Computed values

compound & system & method & remark & result \\
\hline
polar o-phase (Pca21) Hf$_{0.5}$Zr$_{0.5}$O$_{2}$ (001) film with 6 layers of metal ions and vacuum on both sides & polar axis c, Hf and Zr in alternate planes, at +3% biaxial strain, bare, faces named by its polarization as cut & one-shot HSE06 on r2SCAN+rVV10 orbitals and geometries & not checked against measurements & energy of the bulk counterpart under the same strain above the strain-free bulk P21/c phase 145.8 meV per cation \\
amorphous Ga-Zn oxide (Ga:Zn = 5:1) & O atom (neighbours Ga at 1.83 Å (which has 3 O), Ga at 1.89 Å (5 O), Zn at 1.92 Å (4 O); 3.25 Å from the defect) at an O vacancy holding one H (charge 0; as H on metal; the missing O was bonded to 3 Ga; nearest metals Ga at 1.6 Å, Ga at 1.8 Å, Ga at 2.0 Å, Ga at 3.5 Å and Ga at 3.5 Å) & HSE06 on r2SCAN geometries & not checked against measurements; a learned potential made the glass; the structure isn't a minimum in HSE06; this form is never the stable one in HSE06 & isotropic ¹⁷O hyperfine constant a$_{iso}$ -16.1 MHz; principal ¹⁷O hyperfine coupling constant of smallest magnitude -6.1 MHz; principal ¹⁷O hyperfine coupling constant of intermediate magnitude -6.3 MHz; ¹⁷O hyperfine tensor eigenvalue of greatest magnitude -35.9 MHz \\
surface reaction NH$_{2}$_ads + O_ads → NH_ads + OH_ads on Si-terminated CoSi$_{2}$(111) & - & harmonic transition-state theory on r2SCAN+rVV10//rev-vdW-DF2 & the same calculation in rev-vdW-DF2 missed its lab check on barriers & log10 of the reverse rate constant in s⁻¹ at 300 °C, per site at unit coverages 13.1 \\
amorphous SiO$_{2}$ with 4.1×10¹⁴ OH/cm² & reaction O-SiH2(NEt2)* → O-SiH3* + EtN=CHMe (β-hydride elimination; following O-H* + SiH2(NEt2)2 → O-SiH2(NEt2)* + HNEt2; the grafted Si is bonded to one O of the surface), 1.45 nm² cell & HSE06-D3(BJ)//r2SCAN+rVV10 & not checked against measurements; one patch of a glass that a learned potential made & overall reaction energy, products separated 2.27 eV; reaction energy ΔE before by-product desorption, products adsorbed 1.36 eV; energy required to desorb the gaseous product 0.91 eV \\